amorphous Ga-Zn oxide (Ga:Zn = 5:1), Ga atom (bonded to 4 O; 2.97 Å from the defect) at interstitial H (charge -1; as H on metal; nearest metals Ga at 1.5 Å, Ga at 2.4 Å, Ga at 2.6 Å, Ga at 3.0 Å and Ga at 3.1 Å)
functional: r2SCAN meta-GGA
remark: such values missed their lab check; a learned potential made the glass; usually not the lowest form at this charge
⁷¹Ga quadrupolar coupling constant C_Q: 10.9 MHz
asymmetry η_Q of the quadrupole coupling tensor: 0.86

reaction SiCl* → Cl* + Si* on Si-terminated NiSi2(111) precovered with 15.6 Si per nm², in-plane cell area 1.15 nm²
functional: rev-vdW-DF2
remark: this method missed its lab check on clean surfaces' barriers; the surface itself rearranges; the barrier may be too high, as the path starts above the reactants' lowest state
activation barrier relative to the adsorbed reactant: 0.88 eV
reverse barrier referenced to the products adsorbed separately: 0.74 eV

reaction CoH(PF3)4(g) + 2 SiHCl3(g) + 3/2 H2(g) → CoSi2(s) + 4 PF3(g) + 6 HCl(g)
functional: r²SCAN+rVV10//rev-vdW-DF2
remark: this method missed its lab check, putting depositions too far uphill
E_elec(products) − E_elec(reactants): 6.29 eV
thermodynamic driving force as ΔG of reaction at 200 °C, each gas at 1 bar: 2.06 eV
thermodynamic driving force as ΔG of reaction at 300 °C, each gas at 1 bar: 1.25 eV
thermodynamic driving force as ΔG of reaction at 400 °C, each gas at 1 bar: 0.44 eV

hydroxyl-covered α-Al2O3(0001) bearing 5.1 bridging and 5.1 terminal OH per nm², intact adsorbed EtOH, adsorption density 0.73 nm⁻²
functional: r²SCAN on r²SCAN+rVV10 geometries
remark: a bond of the surface opens
adsorbate-induced VL shift vs. the surface before adsorption: -1.09 eV

bare W(110), F atom (bonded to 2 W of the surface; one of 2 alike) of reacted CF3 (split into CF (on W) and 2 × F (on W)), coverage 0.88 per nm²
functional: r²SCAN+rVV10
remark: other products may be lower
minimum F–W bond distance to the substrate: 2.10 Å
max. F-W bond length (adsorbate-substrate): 2.12 Å
height above the topmost non-hydrogen atom of the adsorbate-free surface: 1.6 Å

tetragonal PbTiO3 in P4mm, Rh_Pb center
functional: DD-RSH-CAM
shortest Rh–O bond length, q = +2: 1.87 Å
Rh dopant offset from the lattice site at q = +2: 1.20 Å
shortest Rh–O bond length, q = +1: 1.94 Å
Rh dopant offset from the lattice site at q = +1: 1.03 Å
shortest Rh–O bond length, q = 0: 2.01 Å
Rh dopant offset from the lattice site at q = 0: 1.60 Å

otherwise H-saturated Ge(110) surface, band of the antisymmetric B-H stretch of BH2 bonded to two Ge (one mode per cell) at the reacting site after the step B2H6(g) → BH3* + BH3(g) (at two bonded surface atoms (bare Ge and bare Ge)), in-plane cell area of 1.4 nm²
functional: DFT (PBEsol)
remark: the product may have lower forms
average length of the stretching bonds: 1.206 Å

aqueous cleavage of the Si-N bond of Si(SiH3)3-NHSiH3 (a cluster model of silicon-rich nitride) by HF with H3O⁺, associative mechanism, 3 additional explicit waters, preformed etchant complex at 1 mol/L
functional: LC-ωPBE-D3(BJ)/SMD//B3LYP-D4
remark: this method missed its lab check; the change with temperature is unreliable; ωB97M-V's Si-N barriers are far below those from measured etch rates
log₁₀(k_TST/s⁻¹) per bond (80 °C, [preassociated etchant] = 1 M): 9.5